Calculated properties

## PbF3 [Fm-3m], (001) surface, 18.0 Å film
r²SCAN results
CBM depth below vacuum: 5.9 eV

## V4SnC2Se [P-6m2]
r²SCAN results
volume: 13 Å³/atom